First-principles data

* CH3CH(CH3)C(CH3)CH3(ads) → CH3C(CH3)C(CH3)CH3(ads) + H(ads) on Al-terminated RuAl(100): r2SCAN+rVV10//rev-vdW-DF2 (remark: not checked against measurements) ΔE of reaction with adsorbates at infinite separation 0.76 eV
* reaction Co(iPr-amd)2* → Co(CH3CH(CH2)NC(CH3)NCH(CH3)CH3)(iPr-amd)* + H* on Al/Co-terminated CoAl(110), iPr-amd: N,N'-diisopropylacetamidinate: optB88-vdW//rev-vdW-DF2 (remark: this method puts whole depositions too far uphill; the program warned about an electronic state) ΔE of reaction with adsorbates at infinite separation -0.88 eV